r²SCAN and r²SCAN+rVV10 run on AgCsBr2 (Cmcm, orthorhombic) finished: static dielectric constant = 7.7
r²SCAN and r²SCAN+rVV10 run on AgCuIn2Te4 (I-4) finished: static dielectric constant = 13.3
r²SCAN and HSE06 run on Al2MnSeS3 (P1, triclinic) finished: static dielectric constant = 7.2
r²SCAN and r²SCAN+rVV10 run on SnAgLaTe3 (P21/m, monoclinic) finished: static dielectric constant = 29.3